Calculated properties

According to r²SCAN+rVV10, O₃ on the fluorinated rutile SnO₂(110) surface carrying 4.7 terminal and 4.7 bridging F atoms per nm² (coverage 0.78 per nm², intact) has a shortest nonbonded distance from adsorbate O to surface Sn of 3.29 Å and a largest change in O-O bond length on adsorption of 0.002 Å.